According to harmonic transition-state theory on rev-vdW-DF2, the bond scission of adsorbed CH$_{3}$CHCHCH$_{2}$ that gives CH$_{2}$CHCHCH$_{2}$* and H* on rhodium (100) (remark: this method missed its lab check on barriers) has a log10 of the forward rate constant in s⁻¹ (200 °C) of 10.3, a log10 of the forward rate constant in s⁻¹ (300 °C) of 10.7, a log10 of the forward rate constant in s⁻¹ (400 °C) of 10.9 and a log10 of the backward rate constant in s⁻¹ (300 °C, per site at unit coverages) of 6.3. According to harmonic transition-state theory on RPBE//rev-vdW-DF2, the surface reaction Ir(acac)(CO)$_{2}$* -> Ir(CO)$_{2}$* + acac* on the (111) surface of Ir precovered with 6.2 CH$_{3}$ per nm² (1.61 nm² cell, acac: acetylacetonate) (remark: DFT didn't follow the whole path; may be too fast, as any rise to the separated fragments isn't counted; the reactant is unbound in this method, so this means little) has a log10 of the forward rate constant in s⁻¹ (200 °C) of -17.9, a log10 of the forward rate constant in s⁻¹ (300 °C) of -12.5 and a log10 of the forward rate constant in s⁻¹ (400 °C) of -8.7. At the harmonic transition-state theory on r2SCAN+rVV10//rev-vdW-DF2 level, the reaction Mo(PhMe)2* → Mo(cyclo[C(CH2)CHCHCHCHCH])(PhMe)* + H* on Mo(110) precovered with 1.1 PhMe per nm² (1.75 nm² cell) (remark: the same calculation in rev-vdW-DF2 missed its lab check on clean surfaces' barriers; the barrier may be far too high, as the path may not begin at the reactant's lowest pose; may be too fast, as any rise to the separated fragments isn't counted) shows a log10 of the forward rate constant in s⁻¹ (200 °C) of 9.7, a log10 of the forward rate constant in s⁻¹ (300 °C) of 10.4 and a log10 of the forward rate constant in s⁻¹ (400 °C) of 10.8. According to harmonic transition-state theory on rev-vdW-DF2, the reaction Ru(CH2CHCHCH2)(PhEt)* → Ru(CH2CHCHCH)(PhEt)* + H* on Ru(0001) precovered with 10.1 H per nm² (1.59 nm² cell, PhEt: ethylbenzene) (remark: this method missed its lab check on clean surfaces' barriers; an adsorbate's ring lies on the surface, and has nearly left its metal; the search may have missed a lower arrangement of the layer; may be too fast, as any rise to the separated fragments isn't counted) has a log10 of the forward rate constant in s⁻¹ (200 °C) of 6.8, a log10 of the forward rate constant in s⁻¹ (300 °C) of 7.8 and a log10 of the forward rate constant in s⁻¹ (400 °C) of 8.4.